crystal	space group	case	method	remark	result	measured
Ga2AlN3	Immm	+1% strain applied along the [001] axis	LDA	-	CBM effective mass 0.29 m_0	-
Co2ZrSi6	P-3m1	-2% (11-20) biaxial strain	TPSS	-	mean density of states in a window of roughly ±0.2 eV centred on EF 0.312 states/eV per atom	-
rock-salt InN	Fm-3m	-	MS2	doubtful: so small a gap may close between the k-points	theoretical energy gap 0.04 eV	InN (wurtzite, P63mc): band gap 0.7 eV (298 K, approximate)
Pd8Pb3Si	P-6m2	at the lattice parameters of Pd8Ge3Si	r²SCAN	-	mean NN distance 2.517 angstrom; mean distance between the Pb site and its first-shell neighbors 2.729 angstrom	-
L12 AuAg3	Pm-3m	-	PET-OMat-S (machine-learned potential)	-	E_f -0.06 eV per atom	-
Ag5NiSn2	Pmmn	-	PBEsol	-	lowest zone-centre optic mode frequency (negative when imaginary) 36.70 cm^-1	-
NbWO4	I-4m2	+2.4% (001) biaxial strain	PBE	-	mean density of states in a window of roughly ±0.2 eV centred on EF 0.281 states/eV per atom; energy relative to the unstrained structure 27.88 meV atom⁻¹; direction-averaged in-plane stress σip (positive for tension) 15.53 GPa	-
BiP4TaO10	Pc	-	PBE	-	cell volume per atom 15.5 A^3/atom	-
Cs2CuCr3F12	R-3m	-	r²SCAN	-	magnetic moment per atom 0.53 μB/atom	-
ordered Hf0.25Zr0.75O2	Amm2	under 5 GPa pressure	PBE	-	CBM effective mass 0.83 m_0	-
ZrTa2W2Cr	C2/m	-	PBE	-	cell volume per atom 17.5 A^3/atom	-
Zr2TiNiSi4	Pm	-3% biaxial strain in the (010) plane	PBE	-	mean density of states in a window of roughly ±0.2 eV centred on EF 0.523 states/eV per atom	-